Computed values

Crystal & Symmetry & Theory & Remark & Mixing energy relative to Ga$_{3}$AlN$_{4}$ and Ga$_{3}$InN$_{4}$ in the Cm structure [meV atom⁻¹] \\
\hline
Ga6AlInN8 & Cm & DFT (LDA) & doubtful: it includes the strain energy of another functional's geometry & 5.444 \\